1H-CaAlSi (P-6m2, #187), (11-20) slab, 8.4-Å-thick slab by PBEsol → avg. NN distance rNN 2.669 Å, film thickness t from the outermost nuclear positions 6.723 Å, shortest nearest-neighbor distance 2.406 Å
gallium monoarsenide (GaAs), (110) slab, 12.2-Å-thick slab by PBE → avg. NN distance rNN 2.482 Å, film thickness t from the outermost nuclear positions 10.69 Å, shortest nearest-neighbor distance 2.466 Å
LaAu3, (0001) film, ca. 7 Å thick, outermost lanthanum exchanged for silver by PBEsol → avg. NN distance rNN 2.832 Å, distance between the outermost atomic planes 4.342 Å, shortest interatomic distance between a substituted site and the remainder of the film 2.779 Å
LiHg3 (P6_3/mmc, #194), (0001) slab, 7.2-Å-thick slab by r²SCAN (remark: doubtful) → avg. NN distance rNN 3.072 Å, shortest nearest-neighbor distance 2.939 Å
InBP2 (R3m, #160), (11-20) slab, 3.6-Å-thick slab by LDA → avg. NN distance rNN 2.020 Å, film thickness t from the outermost nuclear positions 2.663 Å, shortest nearest-neighbor distance 1.849 Å
indium mononitride (InN), (11-20) film, ca. 7 Å thick, outermost indium exchanged for scandium by PBE → avg. NN distance rNN 2.066 Å, distance between the outermost atomic planes 5.099 Å, shortest interatomic distance between a substituted site and the remainder of the film 2.015 Å
InGaS3 (R32, #155), (10-10) slab, 5.5-Å-thick slab by PBEsol → avg. NN distance rNN 2.297 Å, film thickness t from the outermost nuclear positions 6.548 Å, shortest nearest-neighbor distance 2.144 Å
Cd2ZnS2Se (I-4m2, #119), (100) slab, 4.1-Å-thick slab by PBEsol → avg. NN distance rNN 2.369 Å, film thickness t from the outermost nuclear positions 4.216 Å, shortest nearest-neighbor distance 2.236 Å
Si2CGe (Pmn2_1, #31), (100) slab, 4.9-Å-thick slab by PBEsol → avg. NN distance rNN 2.002 Å, film thickness t from the outermost nuclear positions 4.461 Å, shortest nearest-neighbor distance 1.814 Å
ordered Zr0.5Ti0.5N (P-6m2, #187), (11-20) slab, 7.6-Å-thick slab by r²SCAN → avg. NN distance rNN 2.074 Å, film thickness t from the outermost nuclear positions 6.234 Å, shortest nearest-neighbor distance 1.970 Å
GaAl3As3Bi (R3m, #160), (11-20) slab, 4.1-Å-thick slab by r²SCAN → avg. NN distance rNN 2.433 Å, film thickness t from the outermost nuclear positions 3.241 Å, shortest nearest-neighbor distance 2.386 Å
tungsten(IV) sulfide (WS2) (P6_3/mmc, #194), sheet, layer count 4 by PBE+D3(BJ) → avg. NN distance rNN 2.408 Å, distance between the outermost atomic planes 21.41 Å, average interlayer spacing 6.087 Å
zinc monoselenide (ZnSe), (110) slab, 12.2-Å-thick slab by PBE → avg. NN distance rNN 2.441 Å, film thickness t from the outermost nuclear positions 10.48 Å, shortest nearest-neighbor distance 2.413 Å
Sn2BiSb3Te8 (Cm, #8), sheet, layer count 2 by rev-vdW-DF2 → avg. NN distance rNN 3.073 Å, distance between the outermost atomic planes 25.09 Å, average interlayer spacing 13.91 Å
GaAl2P3 (P3m1, #156), (11-20) slab, 7.8-Å-thick slab by PBE → avg. NN distance rNN 2.349 Å, film thickness t from the outermost nuclear positions 6.261 Å, shortest nearest-neighbor distance 2.336 Å
RhPd, (110) film, ~8 Å thick ({100} of the parent cubic lattice), outermost Pd replaced by Ag by PBEsol → avg. NN distance rNN 2.643 Å, distance between the outermost atomic planes 6.160 Å, shortest interatomic distance between a substituted site and the remainder of the film 2.720 Å
ordered Zr0.2Ti0.8N (C2/m, #12), (100) slab, 4.4-Å-thick slab by PBEsol → avg. NN distance rNN 1.932 Å, film thickness t from the outermost nuclear positions 3.256 Å, shortest nearest-neighbor distance 1.880 Å
ordered SiAs0.5P0.5, sheet by PBE → avg. NN distance rNN 2.317 Å, distance between the outermost atomic planes 4.801 Å, cell length a 3.614 Å, b-axis lattice constant 20.96 Å, average nearest-neighbor distance around P (CN = 3) 2.297 Å, average nearest-neighbor distance around As (CN = 3) 2.401 Å
ordered AlP0.6As0.4 (R3m, #160), (11-20) slab, 4.0-Å-thick slab by PBE → avg. NN distance rNN 2.332 Å, film thickness t from the outermost nuclear positions 2.598 Å, shortest nearest-neighbor distance 2.302 Å
NaZnSb (P4/nmm), (100) surface, 4.4 Å film by r²SCAN → avg. NN distance rNN 2.761 Å, film thickness t from the outermost nuclear positions 2.291 Å, shortest nearest-neighbor distance 2.638 Å
In2GaP2As (Imm2), (010) surface, 8.3 Å film by PBE → avg. NN distance rNN 2.501 Å, film thickness t from the outermost nuclear positions 6.838 Å, shortest nearest-neighbor distance 2.421 Å
ordered HgSe0.5Te0.5 (R3m, #160), (11-20) slab, 6.7-Å-thick slab by PBEsol → avg. NN distance rNN 2.659 Å, film thickness t from the outermost nuclear positions 5.017 Å, shortest nearest-neighbor distance 2.596 Å
YScAs2 (P4/mmm, #123), (110) slab, 5.6-Å-thick slab by PBEsol → avg. NN distance rNN 2.731 Å, film thickness t from the outermost nuclear positions 3.085 Å, shortest nearest-neighbor distance 2.658 Å
In2CS (P3m1, #156), (11-20) slab, 7.6-Å-thick slab by PBEsol → avg. NN distance rNN 2.235 Å, film thickness t from the outermost nuclear positions 6.040 Å, shortest nearest-neighbor distance 2.092 Å